DFT results

We ran r2SCAN+rVV10 on the reaction O-[C6H15Si]* + MoCl5 → O-MoCl4* + [C6H15Si]Cl at a full inhibitor layer of butyl(dimethylamino)dimethylsilane (bound by SiMe2(nBu)(NMe2) + H* → SiC6H15* + C2H7N; 2.1 per nm²) on OH-terminated amorphous SiO2 (4.1 OH nm⁻²) (supercell area of 1.45 nm²) (remark: an unconfirmed saddle; one patch of a glass that a learned potential made; the slab has a lower form) and found that its reacting Si-Cl distance at the transition state is 2.57 Å, its reacting Mo-O distance at the transition state is 2.22 Å, its reacting Si-O distance at the transition state is 2.11 Å and its reacting Mo-Cl distance at the transition state is 2.37 Å.

When the reaction O-[C4H12NSi]* + MoCl5 → O-MoCl4* + [C4H12NSi]Cl at a full inhibitor layer of bis(dimethylamino)dimethylsilane (bound by SiMe2(NMe2)2 + H* → SiC4H12N* + C2H7N; 1.8 per nm²) on OH-terminated amorphous Al2O3 (7.2 OH nm⁻²) (supercell area of 1.11 nm²) is calculated with r2SCAN+rVV10 (remark: an unconfirmed saddle; one patch of a glass that a learned potential made; other bonds change too; the slab has a lower form), the reacting Si-Cl distance at the transition state is 2.35 Å, the reacting Mo-O distance at the transition state is 1.75 Å, the reacting Si-O distance at the transition state is 1.97 Å and the reacting Mo-Cl distance at the transition state is 2.58 Å.

We ran r2SCAN+rVV10 on the reaction O-[C4H12NSi]* + HfCl4 → O-HfCl3* + [C4H12NSi]Cl* at a full inhibitor layer of bis(dimethylamino)dimethylsilane (bound by SiMe2(NMe2)2 + H* → SiC4H12N* + C2H7N; 2.0 per nm²) on OH-terminated amorphous TiO2 (4.1 OH nm⁻²) (supercell area of 1.46 nm²) (remark: one patch of a glass that a learned potential made) and found that its reacting Si-Cl distance at the transition state is 2.33 Å, its reacting Hf-O distance at the transition state is 2.06 Å, its reacting Si-O distance at the transition state is 2.04 Å and its reacting Hf-Cl distance at the transition state is 2.66 Å.

We ran r2SCAN+rVV10 on the reaction O-[C5H13O2Si]* + HfCl4 → O-HfCl3* + [C5H13O2Si]Cl at a full inhibitor layer of trimethoxy(propyl)silane (bound by Si(nPr)(OMe)3 + H* → SiC5H13O2* + CH4O; 1.6 per nm²) on OH-terminated amorphous Ta2O5 (4.7 OH nm⁻²) (supercell area of 1.27 nm²) (remark: one patch of a glass that a learned potential made; the slab has a lower form) and found that its reacting Si-Cl distance at the transition state is 2.15 Å, its reacting Hf-O distance at the transition state is 2.05 Å, its reacting Si-O distance at the transition state is 1.86 Å and its reacting Hf-Cl distance at the transition state is 3.19 Å.

When the reaction O-[C3H9Si]* + MoCl5 → O-MoCl4* + [C3H9Si]Cl at a full inhibitor layer of (dimethylamino)trimethylsilane (bound by SiMe3(NMe2) + H* → SiC3H9* + C2H7N; 3.0 per nm²) on hydroxylated m-ZrO2(-111) with 4.5 bridging OH/nm² (supercell area of 1.33 nm²) is calculated with r2SCAN+rVV10 (remark: a surface atom is drawn up, over an unknown barrier; an unconfirmed saddle; other bonds change too), the reacting Si-Cl distance at the transition state is 2.50 Å, the reacting Mo-O distance at the transition state is 1.74 Å, the reacting Si-O distance at the transition state is 1.90 Å and the reacting Mo-Cl distance at the transition state is 2.52 Å.